Calculated properties

rVV10 run on Hf4S2Se5Te in Pm, no. 6, Bi_{Se} (site 4 of 5), 1 in 20 finished: calculated energy gap between occupied and unoccupied states = 0.000 eV
rVV10 run on Ga8Se7Te in P1, no. 1, Cl_{Se} (site 3 of 7), 1 in 14 finished: calculated energy gap between occupied and unoccupied states = 0.000 eV
HSE run on cadmium indium tin arsenide (CdIn2SnAs4) in I-42m, no. 121, Pb_{Sn}, 1 in 4 finished: calculated energy gap between occupied and unoccupied states = 0.137 eV
AM05 run on cadmium oxide in Pmmn, no. 59 finished: calculated energy gap between occupied and unoccupied states = 0.000 eV
DFT-LDA run on Cd6SeTe5 in P3m1, no. 156, V_{Cd} (q = 0) (site 2 of 6), 36-atom cell finished: calculated energy gap between occupied and unoccupied states = 0.000 eV
DFT-LDA run on yttrium tungsten nitride (YWN2) in Pnma, no. 62, C_{N} (next to 3 W and 3 Y), 1 in 16 finished: calculated energy gap between occupied and unoccupied states = 0.000 eV
HISS run on cesium potassium gallium hydride (CsK11Ga12H12) in C2/m, no. 12, middle pair (remark: doubtful) finished: calculated energy gap between occupied and unoccupied states = 0.189 eV
GGA-PBEsol run on inverse perovskite InNTi3, Cl_{N}, 25% Cl finished: calculated energy gap between occupied and unoccupied states = 0.000 eV
GGA-PBEsol run on NaTl3Cu4Te2O12 in C2/m, Zn substituting for Tl (site 2 of 2), 1 in 6 (remark: not the ground state) finished: calculated energy gap between occupied and unoccupied states = 0.000 eV
r²SCAN run on Sb4Te3 in R-3m, no. 166, S_{Te} (3-fold site), 3.7% S finished: calculated energy gap between occupied and unoccupied states = 0.030 eV
r²SCAN run on Ga2In2P3Sb in P1, no. 1 finished: calculated energy gap between occupied and unoccupied states = 0.147 eV
BEEF-vdW run on SnGe10Si in P3m1 finished: calculated energy gap between occupied and unoccupied states = 0.000 eV
HSE run on Lu2SiO5 in P21/c, Co substituting for Si, 1 in 4 finished: calculated energy gap between occupied and unoccupied states = 2.531 eV, total spin moment ms of the cell = 5 μ_B, largest single-site spin moment (m_max) = 3.205 μ_B
rev-vdW-DF2 run on strontium scandium telluride (SrSc2Te4) in P21/m, no. 11, Ba_{Sr}, 1 in 4 finished: calculated energy gap between occupied and unoccupied states = 0.128 eV
vdW-DF2 run on copper mercury gallium sulfide (CuHg2GaS4) in I-4, no. 82, Al_{Hg} (site 1 of 2), 1 in 8 finished: calculated energy gap between occupied and unoccupied states = 0.000 eV
DFT-LDA run on Ag2CdGeSe3Te in Cm, no. 8 finished: calculated energy gap between occupied and unoccupied states = 0.077 eV
vdW-DF3-opt2 run on Cd7S2Se3Te2 in Cm, no. 8, I_{Te} (site 1 of 2), 1 in 6 finished: calculated energy gap between occupied and unoccupied states = 0.000 eV
PBE0 run on IGZO in R3m, no. 160, Pb_{In}, 1 in 4 finished: calculated energy gap between occupied and unoccupied states = 0.000 eV
TM run on BPSe4 in I-4, no. 82, Se_{B} (q = 0), 30-atom cell finished: calculated energy gap between occupied and unoccupied states = 0.064 eV
GGA-PBEsol run on wurtzite-stannite Cu2HgSe4Si, Bi_{Cu}, 1 in 8 finished: calculated energy gap between occupied and unoccupied states = 0.000 eV
SCAN+rVV10 run on Ge5Si4Sn7 in P1, no. 1 finished: calculated energy gap between occupied and unoccupied states = 0.000 eV
optB88-vdW run on 2H-tin disulfide in P-3m1, no. 164, Au_{Sn}, 1 in 9 finished: calculated energy gap between occupied and unoccupied states = 0.000 eV
rev-vdW-DF2 run on Hf4STe9Zr, V_{Hf} (q = 0) (site 2 of 4) in a sheet, 30-atom cell finished: calculated energy gap between occupied and unoccupied states = 0.000 eV
GGA-PBEsol run on CdHg3S2Te2 in Amm2, no. 38, V_{Hg} (q = 0) (site 2 of 2), 32-atom cell finished: calculated energy gap between occupied and unoccupied states = 0.000 eV